DFT-HSE06 run on orthorhombic CsIO₃ (110) surface in #31, 15.0 Å thick film finished: electron affinity χ = 1.86 eV
DFT-HSE06 run on trigonal Ga₂Cu₃NiHf₂ (112̄0) surface in #156, 10.3 Å thick film finished: work function = 4.60 eV